DFT results

H at an interstitial site of the Σ9(221)[1-10] STGB in RuAl with the CsCl structure, 1.25 solute atoms per nm² by DFT-PBEsol (remark: not checked against measurements) → lowest segregation energy relative to the same kind of site in bulk RuAl (negative if bound) -0.43 eV